DFT results

Within rigid-ion Morse (force field), ZnMg4O5 (space group I4/m, #87) (remark: without LO-TO splitting) is found to have a maximum zone-center phonon frequency (no LO-TO splitting) of 609 cm^-1.

Within HSE06, CuCd5 (space group P4/mmm, #123) (remark: doubtful: it relaxed to a cell whose proportions differ from the given one's by over 8%; without LO-TO splitting) is found to have a maximum zone-center phonon frequency (no LO-TO splitting) of 136 cm^-1.